Calculated properties

r²SCAN on HSE06 geometries predicts that W on Hf's site next to a vacancy of O in HfZrO4 (space group Pc) (polar orthorhombic phase, Hf and Zr in alternate (001) planes, charge 0, spin 1, on the O site with 2 Hf and 2 Zr at a mean 2.19 Å, about C1 symmetry, nucleus: Zr with 6 O at 2.07 to 2.21 Å, 3.33 Å from the atom with the most spin) (remark: not checked against measurements) has a quadrupolar coupling constant of ⁹¹Zr of -45.8 MHz.
PBEsol on HSE06 geometries predicts that Pt on Zr's site in monoclinic ZrO2 (space group P21/c) (charge +1, spin 1/2, about C1 symmetry, nucleus: Zr with 7 O at 2.04 to 2.34 Å, 2.34 Å from the atom with the most spin) (remark: not checked against measurements) has a quadrupolar coupling constant of ⁹¹Zr of -38.4 MHz.